Ge2Sb2Te5 [P3m1], gap: HSE06, wavelength: 589, thickness: 500 by r2SCAN with independent particles and HSE06's gap, at long wavelengths → n(0) (IPA) 6.50, independent-particle birefringence Δn in the long-wavelength limit 0.877; vs experimental value: Ge2Sb2Te5 (amorphous): refractive index = 4.5 (film, at 650 nm)
PdTl<sub>2</sub>I<sub>4</sub>Br<sub>2</sub> [#7], gap: HSE06, wavelength: 589, thickness: 500 by r2SCAN+rVV10 with independent particles and HSE06's gap, at long wavelengths → n(0) (IPA) 3.26, independent-particle birefringence Δn in the long-wavelength limit 0.214
Na<sub>2</sub>Si<sub>2</sub>S<sub>5</sub> [#63], gap: HSE06, wavelength: 589, thickness: 500 by r2SCAN with independent particles and HSE06's gap, at long wavelengths → n(0) (IPA) 2.04, independent-particle birefringence Δn in the long-wavelength limit 0.024
MgIn2SiP4 [Pmn21], gap: HSE06, wavelength: 589, thickness: 500 by r2SCAN with independent particles and HSE06's gap, at long wavelengths → n(0) (IPA) 2.87, independent-particle birefringence Δn in the long-wavelength limit 0.059